Simulation summary

| formula | space group | system | theory | remark | result |
|---|---|---|---|---|---|
| adsorbate-free Pt(111) | - | surface Pt atom (bonded to 9 Pt, and to C of the adsorbate; 0.2 Å above the adsorbate-free surface's top heavy atom) beside the adsorbed product of the step AlMe2* → AlMe* + Me* (earlier: AlMe3 monomer dissociates at its bond to Me), adsorbate coverage of 0.94 per nm² | r²SCAN on r²SCAN+rVV10 geometries | one Me had left the Al atom beforehand, which the equation doesn't show; the program warned about the relaxation's electronic state; the product may have lower forms | ground-state partial charge on Pt from Bader analysis 0.06 e; Bader charge on Pt in the core-hole state, including the charge of the hole 0.08 e |
| tetragonal Ru₂Al₃ | I4/mmm, No. 139 | Pt_Ru | DFT-r2SCAN | - | Pt Bader charge -2.80 e; atomic magnetic moment of platinum 0 μB; defect relaxation volume 1.5 Å³; nearest Pt–Al separation 2.57 Å; nearest Pt–Ru separation 2.99 Å |
| Ni2Si | Pnma | Pt on Si's site | DFT-r2SCAN | - | Pt Bader charge -0.69 e; atomic magnetic moment of platinum 0 μB; defect relaxation volume 7.0 Å³; nearest Pt–Ni separation 2.44 Å; nearest Pt–Si separation 2.73 Å |
| trigonal diniobium nitride | P3̄1m, No. 162 | Pt_N, lowest-energy inequivalent site | DFT-r2SCAN | - | Pt Bader charge -1.77 e; atomic magnetic moment of platinum 0 μB; defect relaxation volume 19.7 Å³; nearest Pt–Nb separation 2.37 Å; nearest Pt–N separation 2.95 Å |